NiSbAs in P21/c, no. 14
functional: r²SCAN
N(E) within ~0.4 eV of EF: 0.370 states/eV per atom

Li2MgBr4 in Cmmm, no. 65
functional: r²SCAN
average high-frequency dielectric constant: 3.147
directionally averaged long-wavelength refractive index: 1.774